tris(dimethylamino)silane (TDMAS) at 180 °C by PBE-D3 => transition-state energy on oxide 0.16 eV, reaction energy on oxide -0.71 eV, log10 of the dose required to coat the hole (Pa·s) 4.93, log10 fractional coverage, slower-reacting surface -5.50
dimethylmethoxysilane at 235 °C by B3LYP-D3(BJ) => transition-state energy on oxide 0.85 eV, reaction energy on oxide -0.28 eV